First-principles data

r2SCAN+rVV10 run on rhombohedral K₂AgIrBr₆ (R3̄) finished: potassium 3p occupation number per atom = 6.0, barycentre of the filled part of the K 3p band referenced to the valence band edge Ev = -12.93 eV, silver 4d occupation number per atom = 9.9, barycentre of the filled part of the Ag 4d band referenced to the valence band edge Ev = -3.04 eV, iridium 5d occupation number per atom = 7.6, barycentre of the filled part of the Ir 5d band referenced to the valence band edge Ev = -2.00 eV
r²SCAN run on orthorhombic Ba₃Pt₃Zn₂ (Cmcm) finished: formation enthalpy = -0.72 eV per atom
r²SCAN run on tetragonal LaRhIrGe₂ (I4̄m2) finished: resistivity–mean free path product along the worst axis = 29.9 ×10⁻¹⁶ Ω m²
r²SCAN run on orthorhombic Ca₂Co₂Ir₃B₄ (Fmmm) finished: ε′(633 nm) = 2.3, optical dielectric constant (imaginary part, 633 nm) = 17